DFT results

A boron substitutional on silicon (site 6 of 6) in Si$_2$CGe [Pmm2, No. 25] (substituted fraction x = 1/24) was studied in r2SCAN+rVV10, where its energy of substitution equals -0.80 eV.